{"formula": "Ca4Ta2O9", "sg": "P21/c", "xc": "r2SCAN", "elastic stiffness constant C11 [GPa]": 248, "elastic stiffness constant C12 [GPa]": 91.5, "elastic stiffness constant C13 [GPa]": 83.4, "elastic stiffness constant C22 [GPa]": 240, "elastic stiffness constant C23 [GPa]": 92.7, "elastic stiffness constant C33 [GPa]": 246}
{"formula": "Pb5O4(SO4) (tetrabasic lead sulphate)", "sg": "P2_1/c, #14", "xc": "r2SCAN", "elastic stiffness constant C11 [GPa]": 79.8, "elastic stiffness constant C12 [GPa]": 12.1, "elastic stiffness constant C13 [GPa]": 25.2, "elastic stiffness constant C22 [GPa]": 40.9, "elastic stiffness constant C23 [GPa]": 16.2, "elastic stiffness constant C33 [GPa]": 45.9}
{"formula": "Ga2 S1 Se2", "sg": "Cc, #9", "xc": "r2SCAN", "elastic stiffness constant C46 [GPa]": -0.6}
{"formula": "Cu1 In4 Pt1 Sr2", "sg": "Amm2, #38", "xc": "r2SCAN", "elastic stiffness constant C11 [GPa]": 93.0, "elastic stiffness constant C12 [GPa]": 51.9, "elastic stiffness constant C13 [GPa]": 24.9, "elastic stiffness constant C22 [GPa]": 102, "elastic stiffness constant C23 [GPa]": 41.1, "elastic stiffness constant C33 [GPa]": 61.7}
{"formula": "F2 Mn1 N2", "sg": "C2/m, #12", "xc": "r²SCAN+rVV10", "remark": "elastically unstable", "elastic stiffness constant C46 [GPa]": 1.7}
{"formula": "Ba1 Mg2 Zn3", "sg": "Cmcm, #63", "xc": "r2SCAN", "remark": "elastically unstable", "elastic stiffness constant C11 [GPa]": 58.8, "elastic stiffness constant C12 [GPa]": 38.4, "elastic stiffness constant C13 [GPa]": 20.5, "elastic stiffness constant C22 [GPa]": 42.5, "elastic stiffness constant C23 [GPa]": 31.0, "elastic stiffness constant C33 [GPa]": 56.4}
{"formula": "Ir1 Li1 Mg1 O4", "sg": "Imma, #74", "xc": "r2SCAN", "elastic stiffness constant C11 [GPa]": 152, "elastic stiffness constant C12 [GPa]": 54.5, "elastic stiffness constant C13 [GPa]": 70.8, "elastic stiffness constant C22 [GPa]": 260, "elastic stiffness constant C23 [GPa]": 77.3, "elastic stiffness constant C33 [GPa]": 145}
{"formula": "Ba2 N1 Pt1 Rh1", "sg": "P4/mmm, #123", "xc": "r²SCAN+rVV10", "elastic stiffness constant C11 [GPa]": 116, "elastic stiffness constant C12 [GPa]": 37.8, "elastic stiffness constant C13 [GPa]": 28.0, "elastic stiffness constant C33 [GPa]": 299, "elastic stiffness constant C44 [GPa]": 15.5, "elastic stiffness constant C66 [GPa]": 27.4}